DFT results

According to ωB97M-V//ωB97X-D3(BJ), the gas-phase dissociation InMe(tBu) → In(tBu) + CH3 (remark: not checked against measurements) has a BDE at 0 K of 1.21 eV.

At the PBEsol on r²SCAN+rVV10 geometries level, a free-standing (110) film of 8 cation layers cut from polar orthorhombic (Pca21) Hf0.5Zr0.5O2 (polar axis c, Hf and Zr in alternate planes, with 3 × (O replaced by 2 F) on each face per 37 Å² cell) (remark: not checked against measurements; it may have no barrier to the lower form; only metastable) shows a surface formation energy (mean of both faces, relative to the crystal and free HF and H2O at 0 K) of -0.88 J/m^2, a formation energy relative to bulk monoclinic P21/c and gas-phase HF and H2O at 0 K of -198.0 meV per cation, a substitution energy per O replaced with 2 F, relative to the clean slab, with HF as reactant and H2O as by-product (negative if exothermic) of -1.895 eV and an unsigned vacuum potential jump ΔV_vac between opposite faces of 0.00 eV.

At the r²SCAN+rVV10 level, an inhibitor layer of (3-aminopropyl)triethoxysilane (bound by APTES + H* → SiC7H18NO2* + C2H6O) on a-SiO2 slab with 4.1 surface OH per nm² (1.45 nm² periodic slab, molecular surface concentration 0.7 nm⁻²) (remark: one patch of a glass that a learned potential made; the slab has a lower form) shows an E_HOMO − E_vac of the slab of -6.82 eV and a conduction-band edge of the slab with respect to the vacuum level of -1.44 eV.

According to rev-vdW-DF2, CH3C(CH)CH2 adsorbed on N-terminated ε-TaN(10-11) has a d_min(C–Ta), adsorbate C to surface Ta of 2.15 angstrom, a d_min(H–Ta), adsorbate H to surface Ta of 2.22 angstrom, a C-H bond length of the adsorbed species of 1.14 angstrom and a maximum C-C bond length within the adsorbate of 1.53 angstrom.